| Crystal | Space group | Theory | Net magnetic moment [μB per atom] |
|---|---|---|---|
| CoPt2NiAl4 | Pmmm | optB88-vdW | 0.07 |